Computed values

According to r2SCAN+rVV10, Al3 Sb1 Te3 (Amm2) has a magnetization M of 0.00 μ_B/atom.
At the revTPSS level, Ga1 K1 Se2 (C2/c) shows a magnetization M of 0.00 μ_B/atom.
According to r2SCAN+U, K2BaNi3O6 (P-1) has a magnetization M of 0.00 μ_B/atom.
According to r²SCAN, Al1 N1 Ti3 (Cmcm) has a magnetization M of 0.00 μ_B/atom.
At the r²SCAN level, Cu4 Ni1 Y1 (P-6m2) shows a magnetization M of 0.00 μ_B/atom.
At the r²SCAN level, chalcopyrite zinc tin nitride shows a magnetization M of 0.00 μ_B/atom.
According to r²SCAN, Ba3 K1 Nb2 O12 Ti2 (P-4m2) has a magnetization M of 0.00 μ_B/atom.
At the r²SCAN level, Al1 Be1 C1 Ca1 N1 (P3m1) shows a magnetization M of 0.00 μ_B/atom.
According to r2SCAN+rVV10, sodium perrhenate (I4$_{1}$/a) has a magnetization M of 0.00 μ_B/atom.
According to HSEsol, Cl16 Cs4 I3 Na1 Sn8 Te1 (P1) has a magnetization M of 0.00 μ_B/atom.
At the r2SCAN+rVV10 level, Li3 N1 O4 (P6$_{3}$/mmc) shows a magnetization M of 0.00 μ_B/atom.
At the HSE06+D3 level, As6 Ba3 Cd5 Mg1 (I-4m2) shows a magnetization M of 0.00 μ_B/atom.
According to r²SCAN, Na2 Sn5 Zn1 (C2) has a magnetization M of 0.00 μ_B/atom.
At the r2SCAN+U level, Cu12 Mg1 O16 Y2 (Fm-3) shows a magnetization M of 0.00 μ_B/atom.
At the r2SCAN+U level, spinel nickel germanate shows a magnetization M of 0.00 μ_B/atom.
According to r²SCAN, Cu5 Os1 Sc6 (Immm) has a magnetization M of 0.00 μ_B/atom.
At the r²SCAN level, C3 Ta1 V5 (C2/m) shows a magnetization M of 0.00 μ_B/atom.
At the r²SCAN level, Ac1 La2 Po3 (Immm) shows a magnetization M of 0.00 μ_B/atom.
According to r²SCAN, Nb3CN (Fddd) has a magnetization M of 0.00 μ_B/atom.
According to r²SCAN, B2P2O7F2 (P3) has a magnetization M of 0.00 μ_B/atom.
At the r²SCAN level, B4 Hg1 N4 (P-6m2) shows a magnetization M of 0.00 μ_B/atom.
According to r²SCAN, Sc2SeS (R-3m) has a magnetization M of 0.00 μ_B/atom.
At the r²SCAN level, Pr8Ni4O17 (C2) (remark: 4f moments left out) shows a magnetization M of 0.00 μ_B/atom.
According to r²SCAN, ScHf2Ir2PtSb3 (P3m1) has a magnetization M of 0.00 μ_B/atom.
According to r2SCAN+U, Cu11 O24 Y6 (P-1) (remark: the magnetic order is undecided) has a magnetization M of 0.02 μ_B/atom.
According to r2SCANh, Bi2 O9 Ti3 (Cc) has a magnetization M of 0.00 μ_B/atom.
According to r²SCAN, Si2ON2 (Imm2) has a magnetization M of 0.00 μ_B/atom.
At the r²SCAN level, HfVMo (Imma) shows a magnetization M of 0.00 μ_B/atom.
According to r²SCAN, B2 Cs1 O12 Rb2 Ta3 (Amm2) has a magnetization M of 0.00 μ_B/atom.
At the r²SCAN level, N5 Sc2 Y1 Zr2 (R3m) shows a magnetization M of 0.00 μ_B/atom.
At the r²SCAN level, Be1 Ge1 Li2 S4 (Pna2$_{1}$) shows a magnetization M of 0.00 μ_B/atom.
At the r2SCAN+rVV10 level, nitrosonium hexafluoroarsenate (I2$_{1}$3) shows a magnetization M of 0.00 μ_B/atom.